PdLaSi3 (space group P2/m) | r2SCAN meta-GGA | interband ε2 (0.5 eV) 44 | interband ε2 (0.75 eV) 33 | interband ε2 (1 eV) 26 | interband ε2 (1.25 eV) 22 | interband ε2 (1.5 eV) 20 | interband ε2 (2 eV) 17
Sr2CuAu3Ge4 (space group P-4m2) | r2SCAN meta-GGA | interband ε2 (3 eV) 11 | interband ε2 (5 eV) 6.8
Ru5ZnAl6 (space group Immm) | r2SCAN meta-GGA | interband ε2 (0.5 eV) 42 | interband ε2 (0.75 eV) 37 | interband ε2 (1 eV) 26 | interband ε2 (1.25 eV) 22 | interband ε2 (1.5 eV) 21 | interband ε2 (2 eV) 18
IrNi (space group P-6m2) | r2SCAN meta-GGA | interband ε2 (0.5 eV) 74 | interband ε2 (0.75 eV) 60 | interband ε2 (1 eV) 55 | interband ε2 (1.25 eV) 51 | interband ε2 (1.5 eV) 43 | interband ε2 (2 eV) 35
La3Zn2Si4 (space group C2/m) | r2SCAN meta-GGA | interband ε2 (0.5 eV) 28 | interband ε2 (0.75 eV) 25 | interband ε2 (1 eV) 27 | interband ε2 (1.25 eV) 26 | interband ε2 (1.5 eV) 25 | interband ε2 (2 eV) 15
Zn3Pt2Ge2 (space group P6_3/mmc) | r2SCAN meta-GGA | interband ε2 (0.5 eV) 61 | interband ε2 (0.75 eV) 50 | interband ε2 (1 eV) 34 | interband ε2 (1.25 eV) 21 | interband ε2 (1.5 eV) 22 | interband ε2 (2 eV) 22
CaPd2Sb2 (space group P4/nmm) | r2SCAN meta-GGA | interband ε2 (0.5 eV) 89 | interband ε2 (0.75 eV) 46 | interband ε2 (1 eV) 29 | interband ε2 (1.25 eV) 24 | interband ε2 (1.5 eV) 14 | interband ε2 (2 eV) 7.1
CuNi2Y2 (space group C2/c) | r2SCAN meta-GGA | interband ε2 (0.5 eV) 75 | interband ε2 (0.75 eV) 50 | interband ε2 (1 eV) 37 | interband ε2 (1.25 eV) 30 | interband ε2 (1.5 eV) 27 | interband ε2 (2 eV) 19
Bi2GaCa (space group P4/mmm) | r2SCAN+rVV10 | interband ε2 (3 eV) 7.5 | interband ε2 (5 eV) 5.7
Fe2YGeSi (space group I4mm) | r2SCAN meta-GGA | interband ε2 (3 eV) 11 | interband ε2 (5 eV) 8.3
Sn3AlZr2 (space group Amm2) | r2SCAN meta-GGA | interband ε2 (3 eV) 21 | interband ε2 (5 eV) 14
AgSc3N (space group P4/mbm) | r2SCAN meta-GGA | interband ε2 (0.5 eV) 29 | interband ε2 (0.75 eV) 27 | interband ε2 (1 eV) 20 | interband ε2 (1.25 eV) 17 | interband ε2 (1.5 eV) 11 | interband ε2 (2 eV) 13